Within DFT-r2SCAN, PdCuZn (I4mm) is found to have a wavenumber of the lowest-lying optical phonon at the Brillouin zone centre (negative if imaginary) of 160.3 cm⁻¹.
Pb4SnSe3Te2 (R3m) was studied in PET-OMAD-S (machine-learned potential), where its wavenumber of the lowest-lying optical phonon at the Brillouin zone centre (negative if imaginary) equals 26.39 cm⁻¹.
Within r2SCAN+D3(BJ), S (Cmcm) is found to have a wavenumber of the lowest-lying optical phonon at the Brillouin zone centre (negative if imaginary) of 62.52 cm⁻¹.
Within DFT-PBEsol, BePbSn2Te4 (P2/m) is found to have a wavenumber of the lowest-lying optical phonon at the Brillouin zone centre (negative if imaginary) of -197.7 cm⁻¹.
Within DFT-PBEsol, Zn2Y2Cu2As3P (Cm) (+2% biaxial strain in the (001) plane, other dimensions held) is found to have a wavenumber of the lowest-lying optical phonon at the Brillouin zone centre (negative if imaginary) of 59.75 cm⁻¹.
chalcopyrite CdSiP2 was studied in PET-OMAD-S (machine-learned potential), where its wavenumber of the lowest-lying optical phonon at the Brillouin zone centre (negative if imaginary) equals 62.67 cm⁻¹.
BaLu2O4 (Cmcm) was studied in DFT-HSE06, where its wavenumber of the lowest-lying optical phonon at the Brillouin zone centre (negative if imaginary) equals 45.81 cm⁻¹.
Within PET-MAD-S 1.6+D3(BJ) (machine-learned potential), C4F12P2 (P-1) is found to have a wavenumber of the lowest-lying optical phonon at the Brillouin zone centre (negative if imaginary) of 29.76 cm⁻¹.